According to r2SCAN+SOC, Ta2Nb2CN3 (space group P-3m1, trigonal) has a D(E) averaged from about 0.2 eV below to about 0.2 eV above E_F of 0.371 states/eV per atom.

According to r2SCAN, In2B25P27 (space group R3m, rhombohedral) (two solute atoms far from each other) has a pair interaction energy (negative = attractive) of -0.999 eV.

According to r2SCAN, Cd2SSe (space group I4_1/amd, tetragonal) has a cell parameter a of 5.576 Å and a lattice parameter c of 11.13 Å.

According to r2SCAN+D3(BJ)-ATM, the (110) surface plane of ZrAg2In (space group P4mm, tetragonal) (9.0 Å slab) has a specific surface energy of 1.4 J/m^2.